At the DFT (r2SCAN) level, Ti4MoN6 (space group C2/m) shows a formation energy from the elements of -1.5 eV/atom.

At the DFT-LDA level, the scandium tantalum carbide Sc₆Ta₂C₇ (space group No. 225) shows a formation energy from the elements of -0.7 eV/atom.

According to r2SCAN+rVV10, the strontium iridium oxide Sr₃IrO₆ (space group No. 148) has a formation energy from the elements of -2.3 eV/atom.

According to r2SCAN+rVV10, Ag₁₅GaSn₇TcSe₈S₁₆ (space group No. 1) has a formation energy from the elements of -0.3 eV/atom.

According to DFT (r2SCAN), MgBe2F6 (space group C2) has a formation energy from the elements of -3.5 eV/atom.

According to hybrid DFT (HSE06), the scandium vanadium oxide Sc₂V₅O₈ (space group No. 71) has a formation energy from the elements of -2.8 eV/atom.

According to DFT (r2SCAN), Cs₂Ba₄CuZn₄Ge₄Si₂₅ (space group No. 1) has a formation energy from the elements of -0.2 eV/atom.

According to r2SCAN+rVV10, Ba₂SrAgAsTe₂ (space group No. 194) has a formation energy from the elements of -1.6 eV/atom.

According to r2SCAN+rVV10, Sc₁₄Se₆S₁₅ (space group No. 11) has a formation energy from the elements of -2.1 eV/atom.

At the DFT (r2SCAN) level, KSc2HfTaN5 (space group R3m) shows a formation energy from the elements of -1.7 eV/atom.

At the r2SCAN+U level, Ni₃GeV₄O₁₆ (space group No. 10) shows a formation energy from the elements of -1.9 eV/atom.

According to r2SCAN+rVV10, the rubidium yttrium telluride RbY₇Te₂₀ (space group No. 8) has a formation energy from the elements of -1.1 eV/atom.

At the DFT (r2SCAN) level, Mn₆Fe₁₂Si₁₈H (space group No. 6) (spin polarization neglected) shows a formation energy from the elements of -0.2 eV/atom.

At the r2SCAN+rVV10 level, NaLi₁₁Cu₆Sn₆ intermetallic (space group No. 156) shows a formation energy from the elements of -0.3 eV/atom.

At the r2SCAN+rVV10 level, NiPdTe2Se2 (space group Pm) shows a formation energy from the elements of -0.3 eV/atom.

According to hybrid DFT (HSE06), the gold indium selenide AuInSe₂ (space group No. 166) has a formation energy from the elements of -0.4 eV/atom.

At the DFT (PBEsol) level, Zr₆GeBiN₂ (space group No. 59) shows a formation energy from the elements of -1.2 eV/atom.

At the DFT (PBEsol) level, the iron tin germanide Fe₃SnGe₂ (space group No. 191) shows a formation energy from the elements of -0.1 eV/atom.

According to DFT (r2SCAN), the calcium tungsten oxide Ca₃WO₆ (space group No. 14) has a formation energy from the elements of -3.1 eV/atom. In the lab, Ca3WO6 (P21/c) shows a formation enthalpy of -2933 kJ/mol, or -3.0399 eV/atom (298 K).

At the DFT (r2SCAN) level, YZr2N3 (space group I4/mmm) shows a formation energy from the elements of -1.9 eV/atom.

At the DFT (r2SCAN) level, Cs2Cd2O3 (space group P21/c) shows a formation energy from the elements of -1.2 eV/atom.

At the r2SCAN+rVV10 level, La₃SbP₂ (space group No. 71) shows a formation energy from the elements of -1.7 eV/atom.

At the DFT (r2SCAN) level, TiMnAl intermetallic (space group No. 74) shows a formation energy from the elements of -0.3 eV/atom.

According to HSEsol, the magnesium cadmium tin telluride Mg₁₈Cd₅SnTe₂₄ (space group No. 3) has a formation energy from the elements of -0.9 eV/atom.

According to r2SCAN+U, the nickel ruthenium oxide Ni₁₃RuO₁₄ (space group No. 148) has a formation energy from the elements of -1.1 eV/atom.

According to r2SCAN+rVV10, MgAl₄As₄Te (space group No. 31) has a formation energy from the elements of -0.6 eV/atom.

According to DFT (r2SCAN), Ni₅Be₄Zn intermetallic (space group No. 166) has a formation energy from the elements of -0.4 eV/atom.

According to HSEsol, Cs23AlTh12Se36 (space group Cm) has a formation energy from the elements of -1.7 eV/atom.

According to rev-vdW-DF2, Hf₂CCl₂ (space group No. 166) has a formation energy from the elements of -1.6 eV/atom.

According to DFT (r2SCAN), the lead oxide PbO (space group No. 39) has a formation energy from the elements of -1.2 eV/atom. Experiment gives PbO (red, P4/nmm) a formation enthalpy of -218.9 kJ/mol (298 K).

At the r2SCAN+rVV10 level, Co₂GaAl intermetallic (space group No. 225) shows a formation energy from the elements of -0.4 eV/atom.

According to DFT (PBEsol), the potassium yttrium indium nitride KY₄In₂N₃ (space group No. 166) has a formation energy from the elements of -1.2 eV/atom.